DFT-LDA run on ordered Sn0.5Si0.5Pb (R3m, rhombohedral) (remark: doubtful: the cell and its end members may not have kept one structure) finished: energy of mixing from SnSi3 and SnPb3 in the R3m structure = 141.3 meV/atom